Compound  Space group  Case  Theory  Lattice constant a [angstrom]  ⟨d⟩ from the doped site to its 6 NNs [angstrom]  Volume change per atom [%]
cubic Zn2La  Fd-3m  aluminum on the zinc site, 25% Al substitution  PBE  8.022  2.832  0.857